| compound | symmetry | case | theory | remark | result | measured |
|---|---|---|---|---|---|---|
| Cu3SbSe4 | I-42m, no. 121 | sodium-on-copper substitution (Na_Cu) (site 2 of 2), 1 in 12 | r2SCAN+SOC | - | electronic DOS in a window of about ±0.4 eV centered on the Fermi energy 0.325 states/eV per atom | - |
| HfNiSi3 | Cmmm, no. 65 | (010) face, 10.1 Å film | PBEsol | - | vacuum work function 5.38 eV | - |
| ordered Mg0.5Zn0.5Te | Pnma, no. 62 | - | PBEsol | - | formation energy -0.50 eV per atom | - |
| ordered PbS0.25Se0.5Te0.25 | P4/mmm, no. 123 | (110) face, 6.2 Å film | HSE06 | - | ionization potential (IP) 4.49 eV | - |
| AsSb3P2 | Cm, no. 8 | - | r2SCAN-L | doubtful: it includes the strain energy of another functional's geometry | formation energy 0.06 eV per atom | - |
| Co2PdAu6 | C2/m | - | HSE06 | - | formation energy -0.10 eV per atom | - |
| Ga2SSe2 | I4_1md, no. 109 | neutral sulfur-on-selenium antisite defect (S_Se), 50-atom cell, from the pure elements | r2SCAN | - | formation enthalpy -0.24 eV | - |
| VPt2SSe5 | Cm, no. 8 | sheet, 2 layers | r2SCAN+D3(BJ) | - | mean NN distance 2.431 Å; vertical height h between the lowest and highest atoms 8.886 Å; mean interlayer distance 5.762 Å | - |
| CuAl4 | R-3m, no. 166 | (10-11) face, 9.7 Å film | HSE06 | - | electronic DOS in a window of about ±0.2 eV centered on the Fermi energy 0.248 states/eV per atom | - |
| SrSn2Te3 | P-3m1, no. 164 | (11-20) face, 6.8 Å film | HSE06 | - | electron affinity (EA) 3.66 eV | - |
| Nb5MoSi2 | P-4m2, no. 115 | - | r2SCAN | - | cell volume per atom 16.2 Å3/atom | - |
| CsRbAuP | Ama2, no. 40 | - | PBEsol | - | cell volume per atom 32.0 Å3/atom | - |
| ZrNi4Ag | F-43m, no. 216 | neutral silver-on-nickel antisite defect (Ag_Ni), 24-atom cell | r2SCAN | - | mean outward relaxation of the nearest neighbours around the defect 0.073 Å; largest displacement of a host atom 0.086 Å | - |
| wurtz-stannite CZSiS | - | oxygen-on-sulfur substitution (O_S) (site 2 of 3), 1 in 16 | HSE06 | - | calculated largest Eg near the Fermi energy 2.618 eV; calculated energy gap between occupied and unoccupied states 2.618 eV | undoped Cu2ZnSiS4 (orthorhombic wurtz-stannite, Pmn21): optical gap 3.25 eV (optical band edge) |
| CoPtCu2 | I4/mmm, no. 139 | (100) face, 3.6 Å film | MS-B86bl | - | total magnetic moment per atom 0.62 μ_B/atom | - |
| TaWSi | Pnma | Mo substituting for Ta, 1 in 8 | r2SCAN | - | substitution energy E_sub 0.82 eV | - |
| KCaBrI2 | P2_1/m, no. 11 | - | PET-MAD-S 1.6 (machine-learned potential) | - | lowest optical-branch frequency at the BZ center (negative for an imaginary mode) 29.52 cm-1 | - |
| Cs2AsP2 | C2/m, no. 12 | - | PBEsol+D3(BJ) | - | cell volume per atom 33.6 Å3/atom | - |
| AgCoF4 | Cmmm | - | r2SCAN+rVV10 | not the ground state; doubtful: it includes the strain energy of another functional's geometry | formation energy -1.85 eV per atom | - |
| Ti3Sn | I4/mmm | (100) surface, 8.0 Å film | r2SCAN+D3(BJ) | - | electronic DOS in a window of about ±0.2 eV centered on the Fermi energy 1.024 states/eV per atom | - |
| SnPtO4 | C2/m, no. 12 | sheet, 3 layers | r2SCAN+D3(BJ) | - | electron affinity (EA) 5.20 eV | - |
| TiPd2Sn | - | (110) film, about 9 Å thick, with Fe for the outermost Pd | MVS | doubtful | electronic DOS in a window of about ±0.2 eV centered on the Fermi energy 0.623 states/eV per atom; spin polarization ratio near the Fermi energy -16.63 %; largest single-site spin moment (m_max) 2.692 μ_B | - |
| CsReCl6 | R-3, no. 148 | (11-20) face, 9.3 Å film | LDA | - | total magnetic moment per atom 0.25 μ_B/atom | - |
| HfCuGe2 | P4/nmm, no. 129 | (100) face, 7.5 Å film | LDA | - | vacuum work function 4.63 eV | - |
| YPd6Sb4 | P-6m2 | neutral Xe interstitial, 33-atom cell, from the pure elements | r2SCAN | - | formation enthalpy 5.83 eV | - |
| Li3HTeO4 | P2_1/m, no. 11 | copper-on-lithium substitution (Cu_Li) (site 1 of 2), 1 in 12 | r2SCAN+D3(BJ) | - | substitution energy E_sub 3.50 eV | - |
| MgLa2CBi | P4/mmm | In substituting for Mg, 1 in 6 | PET-MAD-S 1.6 (machine-learned potential) | - | substitution energy E_sub 0.60 eV | - |
| Fe5PtPd4 | P4/mmm, no. 123 | (101) face, 10.6 Å film | HISS | doubtful: the run may have ended in a false, metastable or unconverged electronic or spin state | electronic DOS in a window of about ±0.2 eV centered on the Fermi energy 0.268 states/eV per atom; spin polarization ratio near the Fermi energy -24.56 %; largest single-site spin moment (m_max) 3.558 μ_B | - |
| glaserite-type Rb1.5Na0.5RuO4 | - | neutral missing rubidium atom (v_Rb) (6-fold site), 42-atom cell | PBEsol+DMFT | - | maximum dynamically screened moment of a d shell in the paramagnetic state 1.176 μ_B; largest instantaneous d-electron local moment 1.914 μ_B | - |
| ZrVSi2O7 | C2, no. 5 | neutral missing oxygen atom (Va_O) (site 2 of 4), 33-atom cell | r2SCAN | - | calculated largest Eg near the Fermi energy 0.898 eV; calculated energy gap between occupied and unoccupied states 0.898 eV | - |
| CrMn2Pt | P4/mmm, no. 123 | copper-on-manganese substitution (Cu_Mn), 25% Cu | PBEsol+DMFT | - | maximum dynamically screened moment of a d shell in the paramagnetic state 3.271 μ_B; largest instantaneous d-electron local moment 3.586 μ_B | - |
| Al3In2GaSe6 | Cm, no. 8 | - | SCAN0 | - | calculated band gap 2.87 eV | - |